Computed values

Calculations on Ag2SiO3 (P212121) with B3LYP yield a theoretical minimum direct band gap of 2.431 eV. Calculations on C8H18As2O4 (C2/m) (at 1 GPa) with HSE06+D3 yield a theoretical minimum direct band gap of 5.569 eV and a directional harmonic mean hole mass ⟨1/m_h*⟩⁻¹ of 4.415 mₑ. With hybrid DFT (HSE06), we obtain for Ag2TiWO6 (R3, #146) (using the Ag2HfWO6 cell parameters) a theoretical minimum direct band gap of 3.735 eV. Calculations on Ta4Ir5As5 (I-4, #82) with hybrid DFT (HSE06) yield a theoretical minimum direct band gap of 1.519 eV. In the lab, CdS (P63mc) shows a band gap of 2.42 eV (bulk). With r²SCANh, we obtain for rock-salt CdS (Fm-3m) a theoretical minimum direct band gap of 2.955 eV. With DFT-PBEsol, we obtain for Ga3AlPAs3 (P3m1) (+2% biaxial strain in the (10-10) plane) a theoretical minimum direct band gap of 0.577 eV. Calculations on ordered Mo0.5W0.5N2 (P-6m2, #187) ((11-20) in-plane biaxial strain of +2%) with hybrid DFT (HSE06) yield a theoretical minimum direct band gap of 1.402 eV, a directional harmonic mean hole mass ⟨1/m_h*⟩⁻¹ of 0.374 mₑ, a strain energy per atom of 20.59 meV/atom and a mean in-plane stress σ_∥ (positive = tensile) of 17.57 GPa. With hybrid DFT (HSE06), we obtain for Cd2Hg2SeTe3 (Amm2, #38) a theoretical minimum direct band gap of 0.434 eV. Calculations on As4Te5 (P21/m, #11) with HSE06+D3 yield a theoretical minimum direct band gap of 1.545 eV. Experimentally, La2Sn2O7 (Fd-3m) has an optical gap of 3.93 eV (cubic, hydrothermal powder, 13 nm crystallites, from absorption edge, UV-vis diffuse reflectance). Calculations on La2Sn2O7 (Fd-3m) with HSEsol yield a theoretical minimum direct band gap of 4.368 eV. Calculations on In2Ga2STe5 (Cm, #8) with hybrid DFT (HSE06) yield a theoretical minimum direct band gap of 0.721 eV. With DD-RSH-CAM, we obtain for C18H10S4 (P-1, #2) (under an applied pressure of 2 GPa) a theoretical minimum direct band gap of 1.724 eV.